| Formula | Case | Theory | Minimum intra-cluster Zn-Zn bond length [angstrom] | Minimum distance to surface N atoms [angstrom] | Σq_Bader over the cluster atoms [e] | net Hirshfeld spin moment of the cluster [Bohr magnetons] | Energy to detach the cluster from the support with its shape held frozen (positive if bound) [eV] |
|---|---|---|---|---|---|---|---|
| Zn_5 cluster on an h-BN monolayer | most stable three-dimensional or standing geometry | r2SCAN+rVV10 | 2.56 | 3.25 | 0.07 | 0.0 | 0.57 |